First-principles data

Formula; Symmetry; Case; observed; Functional; Remark; me* [m₀]
SnGe3SSe3; Pm; uniaxially strained by -1.5% along [001]; -; LDA; -; 0.41
AlB5N3P3; C2; -; -; PBE+D3(BJ); -; 0.53
Cu5Cl4Br; I4/mmm; -; -; PBE+D3(BJ); doubtful; 0.25
Sn4S2SeTe; -; ultrathin sheet; -; SCAN; doubtful: it relaxed to a cell whose proportions differ from the given one's by over 8%; 0.26
ferroelectric LN; -; uniaxially strained by -2% along [11-20]; -; PBEsol; doubtful; 1.20
Be3HgS2Se2; Pmm2; -; -; LDA; -; 0.26
AlInCu2O4; C2/m; -; -; PBE; -; 0.52
SnSi4; Cm; -; -; PBE; doubtful: the gap is so narrow that the bands may be inverted; 0.25
Sn2HfBa3O9; P4/mmm; -; -; r2SCAN; -; 0.27
Hg2Be2S3Se; P3m1; -; -; r2SCAN; -; 0.15
Zr2PbCaO6; P4mm; -; -; PBEsol; -; 0.49
Mo3WS8; Pmm2; (010)-plane biaxial strain: +2%, cell clamped out of plane; -; GFN1-xTB (tight binding); doubtful: it relaxed to a cell whose proportions differ from the given one's by over 8%; 0.79
TiHfPb3O7; I4mm; -; -; PBEsol; -; 0.75
CHfSiO6; P1; -; -; PBEsol; -; 1.96
lithium metasilicate; Cmc2_1; biaxially strained by -1.2% in the (001) plane; -; rev-vdW-DF2; -; 0.55
In3GaP4; P-43m; -; -; PBE+D3; -; 0.07
stannic oxide; P3_221; -; SnO2 (P42/mnm): electron mass 0.3 m_e (density-of-states); PBE; -; 0.32
Se5S; P1; uniaxially strained by +1% along [001]; -; rev-vdW-DF2; -; 0.15
Al3InO6; C2/m; -; -; vdW-DF2; -; 0.34
InCuPI; I2_12_12_1; +1.5% shear, axes [010] and [001]; -; PBE; doubtful: the gap is so narrow that the bands may be inverted; 0.06
SnZr2SiO8; I-4m2; biaxially strained by -1% in the (001) plane; -; PBE; -; 0.71
BiSbS3; -; ultrathin sheet; -; GLLB-SC; -; 0.21
Mg3Zn5SSe7; Pm; -3% biaxial strain in the (010) plane; -; PBE; -; 0.14
spinel CdCr2S4; Fd-3m; -; -; r2SCAN+rVV10; -; 0.30